DFT results

| Formula | Case | Functional | Remark | Result |
|---|---|---|---|---|
| gas-phase oxidative addition MoCp2 + H2O → MoHCp2(OH) | - | ωB97M-V//ωB97X-D3(BJ) | this method missed its lab check on transition metals' reaction enthalpies | reaction Gibbs free energy (T = 100 °C, p = 1 bar) -0.1 kJ mol⁻¹; reaction Gibbs free energy (T = 200 °C, p = 1 bar) 16.3 kJ mol⁻¹; reaction Gibbs free energy (T = 300 °C, p = 1 bar) 32.5 kJ mol⁻¹ |
| gas-phase reaction HfCl4 + Si(OSiH3)3 → HfCl3 + SiCl(OSiH3)3 | second reactant: a molecular model of an E′ centre, which is a threefold Si with an unpaired electron; surface modeled: silica | ωB97M-V//ωB97X-D3(BJ) | not checked against measurements; strong spin-orbit coupling is left out | reaction Gibbs free energy (T = 100 °C, p = 1 bar) -10.4 kJ mol⁻¹; reaction Gibbs free energy (T = 200 °C, p = 1 bar) -10.1 kJ mol⁻¹; reaction Gibbs free energy (T = 300 °C, p = 1 bar) -9.7 kJ mol⁻¹; reaction Gibbs free energy (T = 400 °C, p = 1 bar) -9.3 kJ mol⁻¹ |